Computed values

| Compound | Symmetry | System | experiment | Theory | Remark | Result |
|---|---|---|---|---|---|---|
| CsAgOsO4 | I-4, No. 82 | on the lattice of CsNaOsO4 | - | r²SCAN | doubtful | average high-frequency dielectric constant 3.424; directionally averaged long-wavelength refractive index 1.850 |
| NaLuTe2 | R-3m, No. 166 | - | - | r²SCAN | - | average high-frequency dielectric constant 6.540; directionally averaged long-wavelength refractive index 2.557 |
| GaIn2B2N5 | Cm | - | - | r2SCAN+D3(BJ) | - | average high-frequency dielectric constant 6.478; directionally averaged long-wavelength refractive index 2.545 |
| KNbO3 | R-3 | - | KNbO3 (Amm2): electronic permittivity 4.69, refractive index 2.33 (at 633 nm); KNbO3 (orthorhombic, Amm2): size of the birefringence 0.1789 (single crystal, at 532 nm) | r²SCAN | - | average high-frequency dielectric constant 3.588; directionally averaged long-wavelength refractive index 1.894; optical anisotropy Δn (ne − no) -0.322 |
| NaScSe2 | R3m, No. 160 | - | - | r²SCAN | - | average high-frequency dielectric constant 6.270; directionally averaged long-wavelength refractive index 2.504 |
| InGa3Te4I4 | P1 | - | - | r2SCAN+D3(BJ) | doubtful | average high-frequency dielectric constant 6.028; directionally averaged long-wavelength refractive index 2.455 |
| Si2SO3 | C2 | - | - | r2SCAN+D3(BJ)-ATM | - | average high-frequency dielectric constant 2.773; directionally averaged long-wavelength refractive index 1.665 |
| CsRbPbBrI3 | Imm2 | - | - | LDA | doubtful | average high-frequency dielectric constant 4.383; directionally averaged long-wavelength refractive index 2.094 |
| gallium niobate (GaNbO4) | F-43m, No. 216 | -0.75% uniaxial strain along [110] | - | GGA-PBEsol | - | average high-frequency dielectric constant 2.460; directionally averaged long-wavelength refractive index 1.568 |
| Al2ZnSnN4 | Pm, No. 6 | - | - | GGA-PBEsol | doubtful | average high-frequency dielectric constant 6.128; directionally averaged long-wavelength refractive index 2.475 |
| MgZnHgCl6 | Cm, No. 8 | - | - | LDA+U | - | average high-frequency dielectric constant 3.787; directionally averaged long-wavelength refractive index 1.946 |
| Ta3NbCo4Ge4 | P-43m | - | - | LDA | - | average high-frequency dielectric constant 20.39; directionally averaged long-wavelength refractive index 4.516; optical anisotropy Δn (ne − no) 0.000 |
| Rb5AgO2Te | P4/mmm | - | - | r²SCAN | - | average high-frequency dielectric constant 3.221; directionally averaged long-wavelength refractive index 1.795 |
| CdZn2Te3 | Cc | +1.5% biaxial strain in the (001) plane | - | GGA-PBEsol | doubtful | average high-frequency dielectric constant 9.206; directionally averaged long-wavelength refractive index 3.034 |
| HfTiSi2S8 | I-4m2, No. 119 | - | - | LDA | doubtful | average high-frequency dielectric constant 11.43; directionally averaged long-wavelength refractive index 3.380 |
| zinc hexafluorotitanate (ZnTiF6) | Fm-3m, No. 225 | - | - | LDA | - | average high-frequency dielectric constant 2.530; directionally averaged long-wavelength refractive index 1.591; optical anisotropy Δn (ne − no) 0.000 |
| Ga5AlAs6 | C222, No. 21 | - | - | GGA-PBEsol | doubtful | average high-frequency dielectric constant 13.11; average lattice thermal conductivity at 300 K 26.37 W/m-K; κl,avg (300 K, no isotope scattering) 26.72 W/m-K; directionally averaged long-wavelength refractive index 3.620 |
| Ru3As7P5 | P1, No. 1 | +2% uniaxial strain along [010] | - | GGA-PBEsol | doubtful | average high-frequency dielectric constant 21.08; directionally averaged long-wavelength refractive index 4.591 |
| K2NaIrH6 | Fm-3m, No. 225 | - | - | GGA-PBEsol | - | average high-frequency dielectric constant 3.536; directionally averaged long-wavelength refractive index 1.880; optical anisotropy Δn (ne − no) 0.000 |
| Be2Hg2ZnS5 | I-4m2, No. 119 | -2.4% uniaxial strain along [110] | - | GGA-PBEsol | doubtful | average high-frequency dielectric constant 7.450; directionally averaged long-wavelength refractive index 2.729 |
| NaLaIn2Cl6 | R3 | - | - | GGA-PBEsol | - | average high-frequency dielectric constant 3.532; directionally averaged long-wavelength refractive index 1.879; optical anisotropy Δn (ne − no) -0.024 |
| ordered Mo0.5W0.5N2 | Pmm2, No. 25 | - | - | GGA-PBEsol | - | average high-frequency dielectric constant 14.35; directionally averaged long-wavelength refractive index 3.788 |
| LiSrBi | P4/nmm, No. 129 | - | - | GGA-PBEsol | doubtful | average high-frequency dielectric constant 13.97; average lattice thermal conductivity at 300 K 3.231 W/m-K; in-plane (⊥ c) lattice thermal conductivity at 300 K 3.686 W/m-K; c-axis κ_lat at 300 K 2.321 W/m-K; κl,avg (300 K, no isotope scattering) 3.278 W/m-K; directionally averaged long-wavelength refractive index 3.738 |
| Sc2YAlN4 | P3m1, No. 156 | - | - | AM05 | - | average high-frequency dielectric constant 6.696; directionally averaged long-wavelength refractive index 2.588; optical anisotropy Δn (ne − no) 0.037 |
| InAlPAs | Cm, No. 8 | - | - | GGA-PBEsol | doubtful | average high-frequency dielectric constant 10.55; directionally averaged long-wavelength refractive index 3.248 |
| zinc metagermanate (ZnGeO3) | Amm2, No. 38 | +2.4% uniaxial strain along [010], other dimensions held | - | AK13 | - | average high-frequency dielectric constant 2.897; directionally averaged long-wavelength refractive index 1.702 |
| Cs2ZrBr3Cl3 | P1, No. 1 | - | - | GGA-PBEsol | - | average high-frequency dielectric constant 3.425; directionally averaged long-wavelength refractive index 1.851 |
| Cs2SrZn2Se3S | Cm | - | - | GGA-PBEsol | - | average high-frequency dielectric constant 5.054; directionally averaged long-wavelength refractive index 2.248 |
| Pb2F2ClBr | P4mm, No. 99 | - | - | HLE16 | - | average high-frequency dielectric constant 3.708; directionally averaged long-wavelength refractive index 1.926 |
| MgCd5HfO8 | Immm, No. 71 | - | - | r2SCAN+D3(BJ) | doubtful | average high-frequency dielectric constant 4.584; directionally averaged long-wavelength refractive index 2.141 |
| aluminum arsenide (AlAs) | - | +3% uniaxial strain along [110], other dimensions held | unstrained AlAs (F-43m): electronic permittivity 8.16 (300 K); unstrained AlAs (zincblende, F-43m): refractive index 3 (at 900 nm, approximate) | AK13 | - | average high-frequency dielectric constant 7.448; directionally averaged long-wavelength refractive index 2.729 |
| K2ScSbTe2S2 | P2/m, No. 10 | - | - | r²SCAN | - | average high-frequency dielectric constant 7.763; directionally averaged long-wavelength refractive index 2.786 |